First-principles data

Silver at the gallium position (Ag_Ga) in beta-Ga2O3 (space group C2/m, no. 12) (charge 0, spin 1, on the Ga site with 6 O at a mean 2.00 Å, about Cs symmetry, nucleus: Ga with 4 O at 1.83 to 1.86 Å, 3.36 Å from the atom with the most spin, mean of 2 alike) was studied in r2SCAN on HSE06 geometries (remark: the isotropic part lacks core polarization; in a test radical the isotropic part was over 25% off the all-electron value), where its ⁶⁹Ga isotropic hyperfine coupling equals -10.6 MHz and its b(⁶⁹Ga) (axial hf term, A∥ = a + 2b) equals 1.13 MHz.